Compound, Symmetry, System, Functional, Result
niobium nitride (NbN), Fm-3m, with the lattice vectors of ZrN, DFT (r2SCAN), mean density of states in a window of roughly ±0.2 eV centred on EF 0.526 states/eV per atom; ⟨vF⟩ 7.743 10⁵ m/s
intermetallic TiNb3Li4, Im-3m, biaxially strained by -3% in the (111) plane, DFT (r2SCAN), mean density of states in a window of roughly ±0.2 eV centred on EF 0.467 states/eV per atom; strain energy Es 12.95 meV per atom; half-trace of the in-plane stress tensor (compression negative) -4.668 GPa